4H-SiC (P63mc), Mn on C's site, 4H polytype, quasi-cubic (k) C site, charge +2, 3 unpaired electrons, Mn relaxed off the site, like an interstitial beside a vacancy | HSE (remark: from a small supercell, whose images affect the defect strongly) | interatomic distance between Mn and the 4th nearest of the silicon atoms neighboring it or its starting position 3.30 angstrom | Mn–Si stretching force constant for the 4th nearest Si among the neighbors of Mn and of its initial site -0.9 eV/Å²